Calculated properties

r²SCAN predicts that a defect pair of a missing B atom and O incorporated on the N sublattice (v_B–O_N) in cubic boron nitride (space group F4̄3m, No. 216) has a lowest total energy found for defects 2.99 Å apart minus that of the nearest pair in the -2 charge state of 2.13 eV.
PBE0 gives a defect pair of Ti incorporated on the Hf sublattice and Mg incorporated on the Hf sublattice (Ti_Hf–Mg_Hf) in ferroelectric orthorhombic hafnia (remark: the host may rearrange around Mg_Hf–Ti_Hf(0); the host may rearrange around Mg_Hf(0)) a binding energy of the complex ((Mg_Hf-Ti_Hf)⁰ from Mg_Hf⁰ + Ti_Hf⁰, isolated defects minus complex) of 0.98 eV.
r2SCAN+rVV10 with HSE06 band edges predicts that a missing Bi atom (v_Bi) in orthorhombic Ba₂BiInS₅ (space group Cmc2₁, No. 36) (growth conditions giving the lowest defect formation energy) (remark: further charges may be stable) has an energy of formation for net charge +3 with the electron chemical potential at the VBM of 0.09 eV, an energy of formation for net charge +2 with the electron chemical potential at the VBM of 0.53 eV, an energy of formation for net charge +1 with the electron chemical potential at the VBM of 0.76 eV, an energy of formation for net charge -1 with the electron chemical potential at the VBM of 2.84 eV and an energy of formation for net charge -3 with the electron chemical potential at the VBM of 4.90 eV.
r²SCAN predicts that a dilute Ba solute in L10 CoPt (space group P4/mmm) (remark: it replaces Co) has a dissolution energy at saturation of 5.47 eV and a ΔV of 23.3 Å³ per solute atom.
r²SCAN predicts that a (001)-oriented surface of monoclinic vanadium dioxide (space group P2₁/c, No. 14) (terminated by 2 O over V) has an E_surf of 0.94 J m-2.
r2SCAN with HSE06 band edges gives N incorporated on the O sublattice (N_O) in orthorhombic MgO₅Sn₂ (space group Cmcm, No. 63) (8f site at (0, 0.31, 0.06)) a zero-phonon line for hole capture in charge state -1 of 2.12 eV, an E_rel (h⁺ capture at q = -1) of 1.04 eV, a ⟨ħω⟩ (h⁺ capture, initial q = -1) of 48 meV, a lower-bound Huang-Rhys factor for capture of a hole by the defect with charge -1 of 21.9, a classical energy barrier for hole capture by multiphonon emission at charge -1 of 0.28 eV and an Eem (radiative h⁺ capture, initial charge -1) of 1.08 eV.
r²SCAN gives Zn on Ga's site next to a vacancy of As in zinc-blende GaAs (space group F-43m) an ε(0/2+) − Ev of 0.07 eV.
r²SCAN predicts that the random-alloy phase of Cu₂ZnSi₀.₃₇₅Ge₀.₆₂₅S₄ (space group Pmn2₁, No. 31) has a ΔEf of -0.60 eV per atom.